Calculated properties

compound	case	functional	remark	result
silanol-terminated SiO₂ (α-cristobalite, (101) face) with 4.9 single ≡Si–OH sites per nm²	C atom (bonded to 3 H and C; 2.6 Å above the adsorbate-free surface's top heavy atom) of intact adsorbed AlEt2Cl, coverage 0.61 per nm²	PBEsol ΔSCF on r2SCAN+rVV10 geometries	not checked against measurements	core-level C 1s binding-energy shift (relative to C bonded to 3 H and C in gaseous AlEt2Cl, a mean over 2 such atoms) -1.07 eV
clean TiN(100) surface	C atom (in C5H9O2; bonded to 3 H and C; one of 3 alike) of reacted tBuCOOH (split into C5H9O2 (on Ti) and H (on Ti)), coverage 0.86 per nm²	RPBE ΔSCF on r2SCAN+rVV10 geometries	not checked against measurements; other products may be lower; the hole is probably overscreened in this small cell; a charge-transfer final state, so the main line may lie higher	core-level C 1s binding-energy shift (relative to C bonded to 3 H and C in gaseous tBuCOOH, a mean over 3 such atoms, after adding the adsorbate-free surface's work function) -2.20 eV
Ir(111) slab with a p(2×2) array of O adatoms in threefold fcc positions (¼ monolayer)	C atom (bonded to 3 H and O; one of 4 alike) of intact adsorbed Ti(OMe)4, coverage 0.98 per nm²	r2SCAN ΔSCF on r2SCAN+rVV10 geometries	not checked against measurements; a bond of the surface opens	core-level C 1s binding-energy shift (relative to C bonded to 3 H and O in gaseous Ti(OMe)4, after adding the adsorbate-free surface's work function) -0.95 eV; initial-state part of the C 1s shift (relative to C bonded to 3 H and O in gaseous Ti(OMe)4, after adding the adsorbate-free surface's work function) 1.24 eV; final-state (screening) part of the C 1s shift (relative to C bonded to 3 H and O in gaseous Ti(OMe)4, after adding the adsorbate-free surface's work function) -2.19 eV
(SH + H)/Ge(100)-(2×1) (one pair per dimer, all SH on one side of the row)	C atom (in C2H5Zn; bonded to 2 H, C and Zn) of the adsorbed product of the step S-H* + ZnEt2 → S-ZnEt* + C2H6, coverage 0.78 per nm²	HSE06 ΔSCF on r2SCAN+rVV10 geometries	not checked against measurements; the product may have lower forms	C 1s chemical shift relative to C bonded to 2 H, C and Zn in gas-phase Zn(C2H5)2 -1.08 eV
SiO₂ on the basal planes of 4H-SiC	C atom (bonded to 1 F at 1.42 Å and 3 Si at 1.87 to 1.89 Å; bonded to the added F; 0.9 Å into the 4H-SiC from the interface at the C face (000-1) of 4H-SiC) at a C dangling bond (backed by three Si) with added F (charge 0; 0.2 Å into the 4H-SiC from the interface at the C face (000-1) of 4H-SiC) in a stack	r2SCAN ΔSCF on HSE06 geometries	atoms' shifts narrowly missed their lab check; one small model of the interface	C 1s XPS peak shift toward higher binding energy relative to the mean line inside defect-free 4H-SiC 2.09 eV
Rh(111) (clean surface)	C atom (bonded to 3 H and C; one of 3 alike) of intact adsorbed dicobalt hexacarbonyl tert-butylacetylene, coverage 1.01 per nm²	PBEsol ΔSCF on r2SCAN+rVV10 geometries	not checked against measurements; partly dissociated, with a bond stretched by over 18%; at best metastable, as a reacted form is lower; a charge-transfer final state, so the main line may lie higher	core-level C 1s binding-energy shift (relative to C bonded to 3 H and C in gaseous CCTBA, after adding the adsorbate-free surface's work function) -1.18 eV
bare, unpassivated (-111) surface of the monoclinic polymorph of ZrO₂	C atom (bonded to 3 H and C; one of 2 alike) of intact adsorbed acetylacetone (enol), coverage 0.75 per nm²	PBEsol ΔSCF on r2SCAN+rVV10 geometries	not checked against measurements; at best metastable, as a reacted form is lower	core-level shift of C 1s with respect to the C bonded to 3 H and C in gaseous acetylacetone, averaged over 2 such atoms -1.21 eV
hydroxylated m-HfO₂(-111) with terminal and bridging OH coverages of 2.3 and 2.3 nm⁻²	C atom (in C12H30N4W; bonded to 3 H and N; C-N 1.48 Å) of reacted W(NtBu)2(NMe2)2 (turned into C12H31N4OW (with OH from the slab, on Hf and O)), coverage 0.57 per nm²	r2SCAN ΔSCF on r2SCAN+rVV10 geometries	not checked against measurements; other products may be lower	C 1s chemical shift referenced to C bonded to 3 H and N in gaseous bis(tert-butylimido)bis(dimethylamido)tungsten -1.26 eV; initial-state part of the C 1s shift (relative to C bonded to 3 H and N in gaseous W(NtBu)2(NMe2)2) -0.07 eV; final-state (screening) part of the C 1s shift (relative to C bonded to 3 H and N in gaseous W(NtBu)2(NMe2)2) -1.19 eV
Ru(0001) with a quarter monolayer of atomic oxygen adsorbed at hcp hollows in a (2×2) arrangement	C atom (bonded to 2 H, N and C; C-N 1.40 Å, C-C 1.52 Å; one of 3 alike) of intact adsorbed Hf(NEt2)4, coverage 0.57 per nm²	r2SCAN ΔSCF on r2SCAN+rVV10 geometries	not checked against measurements	core-level C 1s binding-energy shift (relative to C bonded to 2 H, N and C in gaseous Hf(NEt2)4, a mean over 8 such atoms, after adding the adsorbate-free surface's work function) -0.32 eV; initial-state part of the C 1s shift (relative to C bonded to 2 H, N and C in gaseous Hf(NEt2)4, a mean over 8 such atoms, after adding the adsorbate-free surface's work function) 2.12 eV; final-state (screening) part of the C 1s shift (relative to C bonded to 2 H, N and C in gaseous Hf(NEt2)4, a mean over 8 such atoms, after adding the adsorbate-free surface's work function) -2.44 eV
amorphous Ta₂O₅ with 4.7 OH groups/nm²	C atom (bonded to 2 H, C and S) of intact adsorbed EtSH, coverage 0.79 per nm²	r2SCAN ΔSCF on r2SCAN+rVV10 geometries	not checked against measurements; one small patch, and a learned potential made the glass; the surface is metastable, as it has a lower form	C 1s binding energy shift referenced to C bonded to 2 H, C and S in gaseous ethanethiol -1.06 eV; initial-state part of the C 1s shift (relative to C bonded to 2 H, C and S in gaseous EtSH) 0.23 eV; final-state (screening) part of the C 1s shift (relative to C bonded to 2 H, C and S in gaseous EtSH) -1.29 eV
hydroxylated α-Al₂O₃(0001) surface with 15.3 bridging OH groups per nm²	C atom (in a molecule with no bond to the surface; bonded to 2 C; one of 2 alike) of intact adsorbed 3-hexyne, coverage 0.73 per nm²	r2SCAN ΔSCF on r2SCAN+rVV10 geometries	not checked against measurements	core-level C 1s binding-energy shift (relative to C bonded to 2 C in gaseous hexyne) -0.69 eV; initial-state part of the C 1s shift (relative to C bonded to 2 C in gaseous hexyne) 0.20 eV; final-state (screening) part of the C 1s shift (relative to C bonded to 2 C in gaseous hexyne) -0.89 eV
Pt(111) (clean surface)	C atom (in C9H15Pt; bonded to 2 H and C, and to Pt of the surface) of the adsorbed product of the step Pt(MeCp)Me3 → C9H15Pt* + H* (Pt(MeCp)Me3 dissociates at a C-H bond of the ring's methyl), coverage 0.94 per nm²	RPBE ΔSCF on r2SCAN+rVV10 geometries	not checked against measurements; the program warned about the relaxation's electronic state; the product may have lower forms	core-level C 1s binding-energy shift (relative to C bonded to H, 2 C and Pt in gaseous Pt(MeCp)Me3, C-C 1.43 Å, C-Pt 2.33 Å, after adding the adsorbate-free surface's work function) -0.50 eV
pristine (101) facet of anatase TiO₂	C atom (bonded to H, O and 2 C) of intact adsorbed AlMe2(OiPr), coverage 0.86 per nm²	r2SCAN ΔSCF on r2SCAN+rVV10 geometries	not checked against measurements	E_B(C 1s) − E_B(C 1s of C bonded to H, O and 2 C in gaseous AlMe2(OiPr)) -0.35 eV; initial-state part of the C 1s shift (relative to C bonded to H, O and 2 C in gaseous AlMe2(OiPr)) 0.93 eV; core-hole screening contribution to the C 1s shift relative to C bonded to H, O and 2 C in gaseous dimethylaluminium isopropoxide -1.28 eV
hydroxylated (010) surface of β-Ga₂O₃ with OH densities of 5.8 nm⁻² (terminal) and 5.8 nm⁻² (bridging)	C atom (in C4H10GaO3; bonded to 2 H, C and Ga; C-C 1.54 Å, C-Ga 1.97 Å) of the adsorbed product of the step O-GaEt2* + O3 → O-GaEt(CH2CH2-OOOH)* (earlier: GaEt3 binds at O-H and loses Et as C2H6), coverage 0.73 per nm²	r2SCAN ΔSCF on r2SCAN+rVV10 geometries	not checked against measurements; the product may have lower forms	carbon 1s core-level binding energy shift relative to C with 2 H, C and Ga neighbours in gaseous triethylgallium -0.94 eV; C 1s core-level binding energy shift, initial-state term, relative to C bonded to 2 H, C and Ga in triethylgallium vapor 0.18 eV; final-state (screening) part of the C 1s shift (relative to C bonded to 2 H, C and Ga in gaseous GaEt3) -1.12 eV
Mo(110) (clean surface)	C atom (in C8H13Pt; bonded to H and 2 C, and to 3 Mo of the surface; one of 2 alike) of the adsorbed product of the step Pt(MeCp)Me3 → Pt(MeCp)Me2* + Me*, coverage 0.89 per nm²	r2SCAN ΔSCF on r2SCAN+rVV10 geometries	not checked against measurements; the product may have lower forms	core-level C 1s binding-energy shift (relative to C bonded to H, 2 C and Pt in gaseous Pt(MeCp)Me3, C-C 1.43 Å, C-Pt 2.33 Å, after adding the adsorbate-free surface's work function) -1.07 eV; initial-state part of the C 1s shift (relative to C bonded to H, 2 C and Pt in gaseous Pt(MeCp)Me3, C-C 1.43 Å, C-Pt 2.33 Å, after adding the adsorbate-free surface's work function) 1.46 eV; final-state (screening) part of the C 1s shift (relative to C bonded to H, 2 C and Pt in gaseous Pt(MeCp)Me3, C-C 1.43 Å, C-Pt 2.33 Å, after adding the adsorbate-free surface's work function) -2.53 eV
clean RuAl(110) surface	C atom (in C14H17Ru; bonded to H and 2 C, and to 2 Ru of the surface) of reacted Ru(EtCp)2 (split into C14H17Ru (on Al and Ru) and H (on Ru)), coverage 1.00 per nm²	RPBE ΔSCF on r2SCAN+rVV10 geometries	not checked against measurements; other products may be lower	core-level C 1s binding-energy shift (relative to C bonded to H, 2 C and Ru in gaseous Ru(EtCp)2, the higher in binding energy of 2 such, after adding the adsorbate-free surface's work function) -0.54 eV